Simulation summary

We ran r²SCAN on ZrNiAs2 (space group P4/nmm) and found that its formation energy is -0.80 eV per atom.